Y<sub>3</sub>Sc<sub>3</sub>Al<sub>2</sub>N<sub>8</sub> in R3m
functional: PET-OMAD-S (machine-learned potential)
formation energy: -1.70 eV/atom

Co<sub>6</sub>InGa<sub>3</sub>Al<sub>2</sub> in Cm
functional: LDA
remark: doubtful: it includes the strain energy of another functional's geometry
formation energy: -0.36 eV/atom

PtAu<sub>4</sub> in Immm
functional: r2SCAN+rVV10
formation energy: 0.02 eV/atom

C<sub>9</sub>H<sub>4</sub>BrN<sub>3</sub>S<sub>2</sub> in P2<sub>1</sub>/c
functional: rVV10
formation energy: 0.04 eV/atom

Nb<sub>2</sub>MoO<sub>6</sub> in P-31m
functional: PBEsol
formation energy: -2.33 eV/atom

Sc<sub>4</sub>PbTe<sub>3</sub> in Pm-3m
functional: GAM
formation energy: -0.37 eV/atom

Ag3BiSe4 in Pmn21
functional: PET-OMat-S (machine-learned potential)
formation energy: -0.09 eV/atom

IrCo<sub>2</sub>PtAl<sub>4</sub> in R-3m
functional: HSE06
formation energy: -0.95 eV/atom